Ti(OMe)4 adsorbed on bare Rh(111) (adsorbed without dissociation, 1.01/nm²) was studied in r²SCAN+rVV10, where its adsorbate net charge from Bader analysis equals -0.16 e and its ΔΦ equals -1.05 eV.
BO adsorbed on the (100) facet of RuAl with Al as the terminating layer was studied in rev-vdW-DF2, where its q_ads (Bader) equals -0.93 e, its work function change upon adsorption at one adsorbate per 1.07 nm² equals 0.33 eV and its highest adsorbate normal-mode frequency (harmonic approximation) equals 1443 1/cm.
ZrCl4 adsorbed on the clean Ru(0001) surface (adsorbed without dissociation, 0.99/nm²) was studied in r²SCAN+rVV10, where its adsorbate net charge from Bader analysis equals -0.58 e and its ΔΦ equals -0.48 eV.
Within r²SCAN+rVV10, TeEt2 adsorbed on α-cristobalite SiO2(101) with 4.9 single silanols per nm² (adsorbed without dissociation, 0.61/nm²) is found to have an adsorbate net charge from Bader analysis of 0.09 e and an adsorption-induced change in vacuum level, ΔE_vac of -0.09 eV.
hexafluoroacetylacetone (enol) adsorbed on bare β-Mo2N(001) (adsorbed without dissociation, 0.69/nm²) was studied in r²SCAN+rVV10 (remark: the surface is metastable, as it has a lower form), where its adsorbate net charge from Bader analysis equals -1.56 e and its ΔΦ equals 0.56 eV.
CH2C(O)CHCCHC adsorbed on the Ir(111) surface was studied in rev-vdW-DF2, where its q_ads (Bader) equals -0.94 e, its work function change upon adsorption at one adsorbate per 1.03 nm² equals -0.76 eV and its highest adsorbate normal-mode frequency (harmonic approximation) equals 3066 1/cm.
Within r²SCAN+rVV10, MgCp2 adsorbed on Si(110), with one H on each top Si atom (adsorbed without dissociation, 0.80/nm²) is found to have an adsorbate net charge from Bader analysis of 0.02 e and an adsorption-induced change in vacuum level, ΔE_vac of -0.16 eV.
Within rev-vdW-DF2, Co(NO) on Si-terminated CoSi2(111) with 2.7 Co atoms per nm² preadsorbed (slab area 1.12 × 10⁻¹⁴ cm² per cell) (remark: the program warned about an electronic state) is found to have a q_ads (Bader) of -0.18 e, a Δφ on adsorption of 0.01 eV and a highest adsorbate normal-mode frequency (harmonic approximation) of 1814 1/cm.
BCl3 on hydroxylated bixbyite Y2O3(111) with 3.1 bridging OH per nm² (adsorbed without dissociation, 0.52/nm²) was studied in r²SCAN+rVV10, where its adsorbate net charge from Bader analysis equals -0.06 e and its adsorption-induced change in vacuum level, ΔE_vac equals 0.77 eV.
hexafluoroacetylacetone (enol) adsorbed on bare Ni(111) (adsorbed without dissociation, 1.20/nm²) was studied in r²SCAN+rVV10, where its adsorbate net charge from Bader analysis equals -1.04 e, its ΔΦ equals 0.02 eV and its adsorbate spin magnetic moment from Hirshfeld partitioning (absolute value) equals 0.02 μB.
Within r²SCAN+rVV10, H2O2(ads) on surface-fluorinated monoclinic-phase ZrO2(-111) with 18.0 F per 100 Å² (adsorbed without dissociation, 0.75/nm²) (remark: the surface is metastable, as it has a lower form; a bond of the surface opens) is found to have an adsorbate net charge from Bader analysis of 0.07 e and an adsorption-induced change in vacuum level, ΔE_vac of -0.36 eV.
Within r²SCAN+rVV10, H2O2 adsorbed on Si0.5Ge0.5(100), with OH on each dimer's Si and H on its Ge, on alternate sides of the row (coverage 0.82 per nm², intact) (remark: one random arrangement of the alloy; at best metastable, as a reacted form is lower in r2SCAN+rVV10) is found to have an adsorbate net charge from Bader analysis of -0.04 e and an adsorption-induced change in vacuum level, ΔE_vac of 0.41 eV.